First-principles data

| compound | symmetry | case | theory | E_strain [meV atom⁻¹] | direction-averaged in-plane stress σ_ip (positive for tension) [GPa] |
|---|---|---|---|---|---|
| Co₂Cu | No. 164 | +3% biaxial strain in the (0001) plane | MEAM (force field) | 18.06 | 7.923 |